tetragonal AgBaP (#109); DFT (PBEsol); density: 6.13 g/cm³
monoclinic Nb3Zr2N6 (#8); DFT (r2SCAN); net moment: 0.00 μB per atom
rhombohedral Mg15Ca2Li2 (#166); DFT (r2SCAN); energy of formation: -0.02 eV per atom
BeB2 (F-43m); DFT (r2SCAN); net moment: 0.00 μB per atom
orthorhombic AlLi2KF6 (#63); DFT (r2SCAN); volume: 13.2 Å³ per atom
K3MnH5 (I4/mcm); r2SCAN+rVV10; volume: 17.8 Å³ per atom
Rb2CdBr2F2 (I4/mmm); an optimally tuned hybrid (PBE-based); tuned share of exact exchange at short range: 49.3 %; spread of the Wannier function that it's tuned on: 1.98 Å²
monoclinic VMnLi2O4 (#7); r2SCAN+U; volume: 9.2 Å³ per atom
hexagonal Ni9Fe2Nd3B4 (#191); DFT (r2SCAN) (remark: 4f moments left out); net moment: 0.31 μB per atom
rhombohedral VFe3O6 (#155); r2SCAN+U; volume: 10.2 Å³ per atom
rhombohedral W2CoLa2Sr2O12 (#166); r2SCAN+U (remark: the magnetic order is undecided); largest atomic moment: 2.59 μB; magnetisation: 0.14 T; lead of parallel spins over the best other order: 0.0 meV per magnetic atom
SnClF (Pnma); r2SCAN+rVV10; energy of formation: -1.84 eV per atom